Computed values

| compound | symmetry | functional | remark | result | measured |
|---|---|---|---|---|---|
| ZrNaCl$_4$ | P2/m | HSE06+D3 | - | calculated least direct gap 1.66 eV; density 3.01 g/cm³; energy above competing phases 35 meV/atom | - |
| HgNdCsSe$_3$ | Cmcm | HSE06 hybrid DFT | 4f levels left out | calculated least direct gap 2.26 eV | - |
| Na2LiAlF6 | R3 | HSE06 hybrid DFT | - | calculated least direct gap 9.89 eV | - |
| RbBO2 | Fd-3m | r2SCAN meta-GGA | - | calculated least direct gap 7.36 eV | - |
| TiZnCu$_2$S$_4$ | P$\bar{4}$2m | r2SCAN+rVV10 | - | calculated least direct gap 1.57 eV | - |
| AlAg$_2$IO$_6$ | Fm$\bar{3}$m | HSE06 hybrid DFT | - | calculated least direct gap 1.95 eV | - |
| KYSe2 | R-3m | HSE06 hybrid DFT | - | calculated least direct gap 3.67 eV | - |
| Sb$_4$O$_5$ | Imm2 | HSE06 hybrid DFT | - | calculated least direct gap 3.18 eV | - |
| perovskite potassium magnesium hydride | - | HSE06+D3 | - | calculated least direct gap 6.22 eV; density 1.84 g/cm³; energy above competing phases -20 meV/atom | - |
| PbNb2O6 | P-31m | r2SCAN meta-GGA | - | calculated least direct gap 2.82 eV | - |
| BrF3 | Cmc21 | HSE06 hybrid DFT | - | calculated least direct gap 4.45 eV | - |
| Ti2PoO6 | P-31m | HSE06 hybrid DFT | - | calculated least direct gap 2.79 eV; density 6.27 g/cm³; energy above competing phases 18 meV/atom | - |
| AlCo$_2$LiO$_4$ | Cmmm | r2SCAN+U | - | calculated least direct gap 3.35 eV | - |
| Al$_5$AsO$_9$ | Cmc2$_1$ | r2SCAN meta-GGA | - | calculated least direct gap 5.09 eV | - |
| Nb$_2$AgNaO$_6$ | Pmc2$_1$ | HSE06 hybrid DFT | - | calculated least direct gap 3.47 eV | - |
| ZnKPS$_4$ | I$\bar{4}$ | HSE06 hybrid DFT | - | calculated least direct gap 3.71 eV | - |
| cinnabar-type mercuric selenide | - | HSE06 hybrid DFT | - | calculated least direct gap 1.49 eV | HgSe (F-43m): band gap = 0.0 eV (zero-gap material) |
| NbAlO$_3$ | P$\bar{6}$m2 | HSE06 hybrid DFT | - | calculated least direct gap 2.49 eV | - |
| CuLiGe$_2$Te$_3$ | R3m | DFT (PBE) | - | calculated least direct gap 0.81 eV | - |
| Rb2PdO2 | I4/mmm | HSE06 hybrid DFT | - | calculated least direct gap 1.83 eV | - |
| LiMnP | R-3m | HSE06 hybrid DFT | - | calculated least direct gap 2.04 eV | - |
| GaYGeO$_5$ | P2$_1$ | r2SCAN meta-GGA | - | calculated least direct gap 4.23 eV | - |
| NaBeN | P63/mmc | r2SCAN meta-GGA | - | calculated least direct gap 1.53 eV | - |
| Sn$_3$Pt$_4$As$_2$Se$_3$ | R3 | HSE06 hybrid DFT | - | calculated least direct gap 1.16 eV | - |
| TaTlBr$_6$ | C2/c | HSE06 hybrid DFT | - | calculated least direct gap 2.66 eV; calculated band gap with spin-orbit coupling 2.48 eV | - |
| AgTaO3 | Pm-3m | r2SCAN+rVV10 | - | calculated least direct gap 2.66 eV | - |
| AgBaSeF | P4/nmm | HSE06 hybrid DFT | - | calculated least direct gap 2.33 eV | - |
| KGeH$_3$ (potassium germyl) | R3m | HSE06 hybrid DFT | - | calculated least direct gap 3.85 eV | - |
| AlNaSe$_2$ | Fdd2 | HSE06 hybrid DFT | - | calculated least direct gap 3.63 eV | - |
| Na2AgAsCl6 | R3 | HSE06 hybrid DFT | - | calculated least direct gap 3.76 eV | - |
| Ag$_2$BaSiTe$_4$ | I222 | HSE06 hybrid DFT | - | calculated least direct gap 0.18 eV | - |
| CrGaRb$_2$I$_6$ | P$\bar{1}$ | HSE06 hybrid DFT | - | calculated least direct gap 1.33 eV | - |